Q: What does r2SCAN+rVV10 give for the reaction HfCl4 → HfCl3* + Cl* at a full inhibitor layer of pivalic acid (bound by tBuCOOH + OH* → C5H9O2* + H2O; 3.3 per nm²) on amorphous HfO2 surface with an OH density of 6.7 nm⁻² (cell footprint 1.19 nm²) (remark: not checked against measurements; a product has no bond to the surface, and might desorb; a surface atom is drawn up, over an unknown barrier; one patch of a glass that a learned potential made)?
A: The energy change of reaction from isolated reactants to adsorbed products is -0.09 eV.